monoclinic O₂Zr, Ta_Zr-Hᵢ associate, charge +1, spin 1/2, about C1 symmetry, nucleus: Zr with 7 O at 2.05 to 2.25 Å, 3.4 Å from the atom with the most spin
functional: HSE06
remark: hardly checked against measurements for such a metal; this charge is never the stable one; the isotropic part is numerically unsure by about 3 MHz; the isotropic part lacks core polarization
principal ⁹¹Zr hyperfine value (smallest in size): -11.5 MHz
principal ⁹¹Zr hyperfine value (middle in size): -12.6 MHz
principal ⁹¹Zr hyperfine value (largest in size): -13.7 MHz